Calculated properties

crystal  symmetry  case  functional  remark  result
Sr2ZnN2  I4/mmm, #139  Zn_N defect  DD-RSH-CAM  -  (+/0) defect level above the top of the valence band 1.54 eV; donor ionization energy (+/0) 0.45 eV; acceptor ionization energy (0/-) 1.75 eV; (0/-) defect level below the bottom of the conduction band 0.23 eV
YAP (yttrium orthoaluminate)  -  Mn-on-Y substitution  r2SCAN with HSE06 band edges  -  (-/2-) defect level above the top of the valence band 7.13 eV; (-/2-) defect level below the bottom of the conduction band 0.23 eV
Sr2CoTaO6  Fm-3m, #225  Ta_Co defect  r2SCAN with HSE06 band edges  further charges may be stable  (2+/+) defect level above the top of the valence band 3.48 eV; (2+/+) defect level below the bottom of the conduction band 0.50 eV
wurtzite AlN  P63mc  Y on Al's site  hybrid DFT (HSE06)  -  (+/0) defect level above the top of the valence band 0.12 eV; donor ionization energy (+/0) 5.48 eV
MgZnSe2  Pmc2_1, #26  V_Mg defect  r2SCAN+rVV10 with HSE06 band edges  -  (-/2-) defect level above the top of the valence band 1.52 eV; (-/2-) defect level below the bottom of the conduction band 1.48 eV
AgCuHgSiSe4  I-4, #82  H_i defect  hybrid DFT (HSE06)  -  (+/0) defect level above the top of the valence band 0.85 eV; donor ionization energy (+/0) 0.00 eV
InAsSe3  Cmc2_1, #36  Mg_In defect  hybrid DFT (HSE06)  -  acceptor ionization energy (0/-) 0.01 eV; (0/-) defect level below the bottom of the conduction band 1.21 eV
In3AlSb4  P-43m, #215  Sb_In defect  r2SCAN+rVV10 with HSE06 band edges  further charges may be stable  (2+/+) defect level above the top of the valence band 0.30 eV; (2+/+) defect level below the bottom of the conduction band 0.54 eV; (+/0) defect level above the top of the valence band 0.65 eV; donor ionization energy (+/0) 0.19 eV
LiNbO3-type MgTiO3  R3c  O vacancy  r2SCAN with HSE06 band edges  further charges may be stable  (2+/+) defect level above the top of the valence band 3.64 eV; (2+/+) defect level below the bottom of the conduction band 1.47 eV; (+/0) defect level above the top of the valence band 4.14 eV; donor ionization energy (+/0) 0.97 eV
α-NaSbS2  -  H_i defect  r2SCAN with HSE06 band edges  -  (+/-) defect level above the top of the valence band 0.78 eV; (+/-) defect level below the bottom of the conduction band 0.79 eV
Sr3Al3Ge2SbO14  P321, #150  Si_Al defect  DD-RSH-CAM  -  (+/-) defect level above the top of the valence band 6.25 eV; (+/-) defect level below the bottom of the conduction band 1.35 eV
V2O5  Cmcm, #63  F_O defect, 8f site, fractional coordinates 0, 0.04, 0.12  r2SCAN+rVV10 with HSE06 band edges  -  (+/0) defect level above the top of the valence band 2.61 eV; donor ionization energy (+/0) 1.09 eV
Ag2ZnSnS4  I-42m, #121  V_Ag defect  hybrid DFT (HSE06)  further charges may be stable  (+/-) defect level above the top of the valence band 0.13 eV; (+/-) defect level below the bottom of the conduction band 1.21 eV
monoclinic ZrO2  P21/c  Ca on Zr's site next to interstitial H  DFT (r2SCAN)  the host may rearrange around Ca_Zr–H_i(+1)  (+/-) defect level above the top of the valence band 0.33 eV
phenacite-type Ge3N4  -  N_Ge defect  r2SCAN with HSE06 band edges  -  (+/0) defect level above the top of the valence band 0.99 eV; donor ionization energy (+/0) 2.71 eV; acceptor ionization energy (0/-) 1.90 eV; (0/-) defect level below the bottom of the conduction band 1.80 eV; (-/2-) defect level above the top of the valence band 2.68 eV; (-/2-) defect level below the bottom of the conduction band 1.02 eV
LaCuHf2N4  Cmcm  La vacancy  r2SCAN with HSE06 band edges  -  (2-/3-) defect level above the top of the valence band 0.67 eV; (2-/3-) defect level below the bottom of the conduction band 0.34 eV
Ba3W2O9  R-3c, #167  Cl_O defect, site multiplicity 18, Wyckoff letter e, coordinates 0.85 0 0.25  r2SCAN with HSE06 band edges  further charges may be stable  (+/0) defect level above the top of the valence band 3.91 eV; donor ionization energy (+/0) 1.10 eV
ZnGaON  Pca21  Ni on Zn's site  r2SCAN with HSE06 band edges  further charges may be stable  (+/0) defect level above the top of the valence band 0.99 eV; donor ionization energy (+/0) 1.69 eV
Zn2SnSiAs4  I-4  As vacancy  hybrid DFT (HSE06)  -  (+/0) defect level above the top of the valence band 0.53 eV; donor ionization energy (+/0) 0.83 eV; acceptor ionization energy (0/-) 0.90 eV; (0/-) defect level below the bottom of the conduction band 0.46 eV
As2Se2S  C2/m  F on S's site  r2SCAN+rVV10 with HSE06 band edges  -  (+/-) defect level above the top of the valence band 0.74 eV; (+/-) defect level below the bottom of the conduction band 0.37 eV
InGaZnO4  P2/m, #10  V_O defect, modeled as an ordered alloy  hybrid DFT (HSE06)  -  (2+/0) defect level above the top of the valence band 2.53 eV; (2+/0) defect level below the bottom of the conduction band 0.46 eV
Li2MgBr4  Cmmm  interstitial Br  hybrid DFT (HSE06)  -  (+/0) defect level above the top of the valence band 2.27 eV; donor ionization energy (+/0) 3.53 eV; acceptor ionization energy (0/-) 2.90 eV; (0/-) defect level below the bottom of the conduction band 2.90 eV
Pb2(BO3)Br  P321, #150  V_Br defect  r2SCAN with HSE06 band edges  -  (+/0) defect level above the top of the valence band 3.41 eV; donor ionization energy (+/0) 0.88 eV; acceptor ionization energy (0/-) 3.71 eV; (0/-) defect level below the bottom of the conduction band 0.57 eV
Al4SnSe7  Pc, #7  H_i defect  r2SCAN+rVV10 with HSE06 band edges  -  (+/-) defect level above the top of the valence band 1.62 eV; (+/-) defect level below the bottom of the conduction band 1.59 eV
zircon-type ErPO4  -  F_O defect  r2SCAN with HSE06 band edges  4f levels left out  (+/-) defect level above the top of the valence band 4.74 eV; (+/-) defect level below the bottom of the conduction band 3.35 eV
Bi2Si3O9  P63/m  P on Si's site  hybrid DFT (HSE06)  -  (+/0) defect level above the top of the valence band 4.42 eV; donor ionization energy (+/0) 0.67 eV; acceptor ionization energy (0/-) 4.61 eV; (0/-) defect level below the bottom of the conduction band 0.48 eV
monoclinic HfO2  P2_1/c, #14  (Lu_Hf + C_O) complex  DFT (r2SCAN)  -  (3+/2+) defect level above the top of the valence band 1.78 eV; (2+/0) defect level above the top of the valence band 2.32 eV; (0/3-) defect level above the top of the valence band 2.64 eV
rhombohedral DyOF  -  Hf_Dy defect  hybrid DFT (HSE06)  4f levels left out  (+/0) defect level above the top of the valence band 5.82 eV; donor ionization energy (+/0) 0.84 eV; acceptor ionization energy (0/-) 5.86 eV; (0/-) defect level below the bottom of the conduction band 0.81 eV
chalcopyrite MgGeSb2  -  O_Sb defect  r2SCAN+rVV10 with HSE06 band edges  -  (+/0) defect level above the top of the valence band 0.13 eV; donor ionization energy (+/0) 0.86 eV; acceptor ionization energy (0/-) 0.22 eV; (0/-) defect level below the bottom of the conduction band 0.77 eV
KPO3  P2_1/c, #14  V_O defect, site multiplicity 4, Wyckoff letter e, coordinates 0.27 0.55 0.03  r2SCAN with HSE06 band edges  further charges may be stable  (2+/0) defect level above the top of the valence band 2.82 eV; (2+/0) defect level below the bottom of the conduction band 4.22 eV
CuAlS2  P-4m2, #115  Ni_Cu defect  r2SCAN with HSE06 band edges  -  (+/0) defect level above the top of the valence band 0.82 eV; donor ionization energy (+/0) 1.93 eV; acceptor ionization energy (0/-) 2.14 eV; (0/-) defect level below the bottom of the conduction band 0.61 eV
K2GeF6  P-3m1, #164  As_Ge defect  hybrid DFT (HSE06)  further charges may be stable  (+/-) defect level above the top of the valence band 5.68 eV; (+/-) defect level below the bottom of the conduction band 3.06 eV